Computed values

Measurements on unstrained LaGa2 (P6/mmm) find a band gap of 0 eV (a metal, no gap). LaGa2 (space group P6/mmm) (+1% biaxial strain in the (0001) plane) was studied in PBE, where its calculated energy gap equals 0.00 eV.
KRbCr2O3 (space group R-3m) (at 3 GPa) was studied in HSE06, where its calculated energy gap equals 0.00 eV.
CrMoN₂ (space group P3̄m1) (under biaxial strain of +3% in the (0001) plane, other dimensions fixed) was studied in PBE (remark: doubtful), where its calculated energy gap equals 0.00 eV.
Ge₃Si₅ (space group P3m1) (+3.6% [11̄00]/[112̄0] shear strain) was studied in GFN1-xTB (tight binding), where its calculated energy gap equals 0.00 eV.
Within r2SCAN, HfTi₂O₆ (space group C2) is found to have a calculated energy gap of 4.32 eV.
In3N2P (space group P3m1) was studied in PBEsol, where its calculated energy gap equals 0.00 eV.
In₂GaAlS₆ (space group P6̄m2) (external pressure of 0.5 GPa) was studied in HSE06@PBE, where its calculated energy gap equals 1.05 eV.
Within r2SCAN, Ge₅STe₄ (space group Cm) is found to have a calculated energy gap of 0.60 eV.
GaAl₂ (space group I4/mmm) (+1.6% strain along the [100] axis, no transverse cell relaxation) was studied in PBEsol, where its calculated energy gap equals 0.00 eV.
ScInAlN₃ (space group P3m1) (-0.5% (0001) biaxial strain) was studied in PBEsol, where its calculated energy gap equals 1.61 eV.
When InP (F-43m) is measured, the band gap is 1.34 eV (298 K). zinc-blende InP (space group F-43m) was studied in GW (G0W0 from PBE), where its calculated energy gap equals 1.03 eV.
Within HSE06@PBE, Zn₆SeTe₅ (space group P3m1) (+2% strain along the [11̄00] axis, no transverse cell relaxation) is found to have a calculated energy gap of 1.46 eV.